Computed values

| Compound | Space group | Method | Result |
|---|---|---|---|
| Sr8As3P2 | Cmmm | r2SCAN+rVV10 | E_f -1.2 eV atom⁻¹ |
| Na2Tl(CO3)(PO4) | P2_1/m | r2SCAN + SOC | energy separation of the spin-split valence bands 0.00 meV; coefficient α of the SOC-induced valence-band spin splitting 0.00 eV Å; CB spin splitting 0.00 meV; conduction-band spin-splitting constant α 0.00 eV Å |
| Ti2FePdBi2 | I-42d | r2SCAN | electron DOS effective mass 3.0 m₀; effective density of states at the conduction band edge at 300 K 1.3e+20 cm⁻³; E(next same-spin CB) − E(lowest CB) 0.00 eV; ΔE from CBM to opposite-spin CBM 0.02 eV; effective hole mass 0.97 m₀; mdh* 2.5 m₀ |
| C12H24CdN10O10 | P-1 | HSE06 | calculated band-gap energy 4.5 eV |